Within HISS, a Si₂Ge-back-bonded Ge dangling bond near the interface of SiO2 with strain-free Si0.25Ge0.75(001) (0.9 angstroms inside the Si0.25Ge0.75 from interface 1) (remark: one site in one model; the same calculation in HSE06 failed its lab check on Si and SiC) is found to have a 0/-1 CTL relative to the Si0.25Ge0.75 VBM of 0.50 eV.